At the TASK level, Ba<sub>2</sub>Ag<sub>5</sub>LaSe<sub>5</sub>S (space group Cm, No. 8) (ε<sub>biax</sub> = -1% in the (010) plane) shows a calculated band gap E<sub>g</sub> of 2.3 eV.
At the r²SCAN level, Hf<sub>2</sub>ZrGa<sub>3</sub>Al<sub>6</sub> (space group Fmmm, No. 69) (ε<sub>biax</sub> = -0.8% in the (001) plane) shows a DOS near E<sub>F</sub> (about ±0.4 eV) of 0.290 states/eV per atom, an elastic strain energy of 2.099 meV/atom and a mean biaxial stress (tension positive) of -2.513 GPa.